Computed values

Crystal & Space group & Case & Functional & Average DOS within approximately ±0.4 eV of the Fermi level [states/eV per atom] \\
\hline
In6AlN3Sb4 & Cm & at 0.5 GPa & PBE+D3(BJ) & 0.247 \\
CuAl5 & R-3c & on the lattice of MoAl5 & r2SCAN+rVV10 & 0.395 \\